According to r2SCAN, rhombohedral Cu2Ni3 (R-3m) has a V/N of 11 Å3/atom.